formula  space group  system  functional  remark  result
monoclinic CGeSi3  C2/m  -  PBEsol  -  volume 16.2 Å³ per atom
trigonal HfTiAsSb  P3m1  12% unlike-species pairs, P3m1 ordering  PBEsol  -  density of states within about 0.4 eV of the Fermi level 0.554 states/eV per atom; energy relative to the P63mc order -64.83 meV/atom
tetragonal Ir-Cu-Al compound Ir5CuAl4  P4/mmm  ε_biax = -1.5% in the (001) plane, all other strains zero  r2SCAN  -  density of states within about 0.2 eV of the Fermi level 0.237 states/eV per atom; energy relative to the unstrained cell 11.57 meV/atom; mean in-plane stress, positive in tension -9.533 GPa
orthorhombic GeClI  Pnma  -  rev-vdW-DF2  doubtful  hole mass (harmonic mean over directions) 0.690 m_e
tetragonal Pb4SnSeTe4  I4/mmm  -  SCAN+rVV10  -  computed band gap 0.47 eV
tetragonal Ba-Y-Bi compound BaYBi  I4/mmm  -  r2SCAN  -  volume 37.9 Å³ per atom
hexagonal barium arsenide BaAs  P-6m2  -  WC  -  computed band gap 0.15 eV
monoclinic tantalum manganese selenide TaMnSe5  P21/m  uniaxial [010] strain of +1.5%, laterally clamped  HSE12s  not the ground state  net magnetic moment 0.55 μB per atom